Within r2SCAN shifted to the HSE06 gap, Li2(SH)(SeH) (space group Pm) is found to have a direct absorption edge (α = 1 μm⁻¹) of 4.53 eV, a calculated absorption onset energy minus bandgap of 0.38 eV, a direct absorption edge (α = 10 μm⁻¹) of 6.14 eV, an α_direct at λ = 589 nm of 0.00 per μm and a η_max of an ideal 0.5 μm thick solar cell (direct transitions only) of 0.0 %.

SrCeO3 (space group Pnma) was studied in r2SCAN shifted to the HSE06 gap, where its direct absorption edge (α = 1 μm⁻¹) equals 4.43 eV, its calculated absorption onset energy minus bandgap equals 0.21 eV, its direct absorption edge (α = 10 μm⁻¹) equals 4.62 eV, its α_direct at λ = 589 nm equals 0.00 per μm and its η_max of an ideal 0.5 μm thick solar cell (direct transitions only) equals 0.0 %.

MgCl2·4H2O (space group Pbcn) was studied in r2SCAN+rVV10 shifted to the HSE06 gap, where its direct absorption edge (α = 1 μm⁻¹) equals 7.07 eV, its calculated absorption onset energy minus bandgap equals 0.11 eV, its direct absorption edge (α = 10 μm⁻¹) equals 7.67 eV, its α_direct at λ = 589 nm equals 0.00 per μm and its η_max of an ideal 0.5 μm thick solar cell (direct transitions only) equals 0.0 %.

KLiIBr (space group P3m1) was studied in r2SCAN+rVV10 shifted to the HSE06 gap, where its direct absorption edge (α = 1 μm⁻¹) equals 5.42 eV, its calculated absorption onset energy minus bandgap equals 0.02 eV, its direct absorption edge (α = 10 μm⁻¹) equals 6.08 eV, its α_direct at λ = 589 nm equals 0.00 per μm and its η_max of an ideal 0.5 μm thick solar cell (direct transitions only) equals 0.0 %.